Simulation summary

At the DFT (PBEsol) level, Mo3TaTi2 [P2/m, no. 10] shows a lowest zone-center optical phonon frequency (negative if imaginary) of 94.18 cm^-1, an electron-phonon coupling constant λ of 0.794 and a mean free path le of conduction electrons at 300 K of 3.355 nm.
According to DFT (PBEsol), ReSSe [F-43m, no. 216] has an ω_max(Γ) of the simulation cell of 466.5 cm^-1, a Voigt-Reuss-Hill Poisson ratio ν_VRH of 0.254, a longitudinal acoustic velocity (polycrystalline average) of 4.365 km s⁻¹, a polycrystalline transverse sound velocity of 2.508 km s⁻¹ and a Debye temperature from elastic wave velocities of 313.9 K.
According to DFT (PBEsol), CoBa2O3 [Immm, no. 71] has a volume of 16.1 Å^3/atom.
At the r2SCAN+D3(BJ)+SOC level, V6WPt [I4/mmm] shows a volume of 13.4 Å^3/atom.
According to DFT (PBEsol), IrCr3Zr2 [R-3m, no. 166] (using the Zr2V3Ir cell parameters) has a DOS within ~0.2 eV of EF of 1.229 states/eV per atom.
At the DFT (r2SCAN) level, GaIn2RuMg2 [C2/m, no. 12] shows a volumetric mass density of 6.387 g cm⁻³, an average nearest-neighbour interatomic distance of 2.777 angstrom, a lattice parameter along the a axis of 9.144 angstrom, a unit-cell edge length b of 5.856 angstrom, a c-axis length of 5.238 angstrom and a conventional-cell β of 123.6 degrees.
According to DFT (PBEsol), Zn6MgO7 [R3m, no. 160] (remark: doubtful) has an average high-frequency dielectric constant of 4.974, an isotropic average of the lattice thermal conductivity tensor at 300 K of 30.30 W m-1 K-1, a κL perpendicular to c at 300 K of 32.62 W m-1 K-1, a lattice contribution to the c-axis thermal conductivity at 300 K of 25.66 W m-1 K-1, an average lattice thermal conductivity of the isotopically pure crystal at 300 K of 32.87 W m-1 K-1 and an orientationally averaged refractive index in the long-wavelength limit of 2.230.
At the DFT (r2SCAN) level, Ge5C3 [Cm, no. 8] shows a formation enthalpy of 0.63 eV/atom.
According to SevenNet-l3i5+D3(BJ) (machine-learned potential), NaInSiO4 [I-4] (remark: without LO-TO splitting) has a top zone-centre optical mode of 860 cm^-1.
At the DFT (PBEsol) level, CuRh [P4/nmm, no. 129] shows a formation enthalpy of 0.05 eV/atom.
According to hybrid DFT (HSE06), LuNa3Cl6 [R3, no. 146] has a lattice parameter along the a axis of 6.962 angstrom, a c-axis length of 18.73 angstrom, a volumetric mass density of 2.893 g cm⁻³ and an average nearest-neighbour interatomic distance of 2.656 angstrom.
At the MACE-MPA-0 (machine-learned potential) level, AlZr2 [I4/mcm, no. 140] (+1.5% strain applied along the [100] axis) shows a volume of 21.0 Å^3/atom.
According to HSEsol, Cd3MgSeTe3 [P3m1, no. 156] (+1.5% [11-20] uniaxial strain, lateral dimensions fixed) has a calculated bandgap of 1.32 eV.
At the SOGGA level, NiAs-type IrSn [P63/mmc] shows a calculated bandgap of 0.00 eV.
According to DFT (PBEsol), RuTi3CN3 [R3m, no. 160] has a DOS within ~0.2 eV of EF of 0.506 states/eV per atom.
According to SOGGA, AlHf2Ge2 [C2/m, no. 12] has a DOS within ~0.4 eV of EF of 0.383 states/eV per atom.